Simulation summary

Formula  Space group  Case  Theory  Remark  Result
Ba$_2$AgO$_3$  Immm  -  HSE06 hybrid DFT  -  θ$_D$ from elastic constants 308.3 K
CsMgAuSe$_2$  Cmme  -  r2SCAN meta-GGA  -  ρ 5.626 g/cm3; mean nearest-neighbor separation 2.725 Å; lattice parameter along the a axis 6.588 Å; b lattice parameter 14.60 Å; cell length c 6.285 Å; mean distance between the selenium site and the 3 closest atoms 2.554 Å
Ba$_2$Ga$_4$Te$_3$Se$_5$  Pm  -  PET-OMat-S (machine-learned potential)  -  formation energy per atom -0.97 eV per atom
Zr$_4$CN$_2$O  P2/m  -  TM  -  calculated band gap 0.00 eV
ZnPtNi2N  P4/mmm  -  HSE06 hybrid DFT  -  formation energy per atom -0.10 eV per atom
anti-CdI2-type Ti$_2$O  -  [1$\bar{1}$00] axis strained uniaxially by +2%  SevenNet-l3i5 (machine-learned potential)  without LO-TO splitting  highest phonon wavenumber at q = 0 (without LO–TO splitting) 378 cm^-1
Cu$_2$CdSnS$_2$Te$_2$  C2  -  r2SCAN meta-GGA  -  average distance from Te to its 4 nearest neighbors 2.706 Å
RbTlSe  R3m  lattice fixed to that of RbTlS  DFT-LDA  -  calculated band gap 1.24 eV
CoTe$_5$  P2/m  3 GPa  r2SCAN meta-GGA  -  frequency of the lowest Γ-point optical mode (negative values denote imaginary frequencies) -42.19 cm^-1
BaIrGe  P4/nmm  +1.5% isotropic strain within the (001) plane  SevenNet-0 (machine-learned potential)  -  E$_{strained}$ − E$_{unstrained}$ 1.272 meV/atom; average of the two in-plane principal stresses (tension taken as positive) 0.533 GPa
CaBr$_2$  R$\bar{3}$m  -  M05  -  calculated min. direct gap 7.020 eV
SrGeF$_6$  Fm$\bar{3}$m  +1.2% isotropic strain within the (111) plane  HSE06 hybrid DFT  -  calculated min. direct gap 8.642 eV; E$_{strained}$ − E$_{unstrained}$ 0.653 meV/atom; average of the two in-plane principal stresses (tension taken as positive) 0.468 GPa